First-principles data

When Cu2HfVO4 (P4/mmm) (at the lattice parameters of Li2HfVO4) is calculated with DFT-PBEsol, the net moment is 0.27 μB/atom.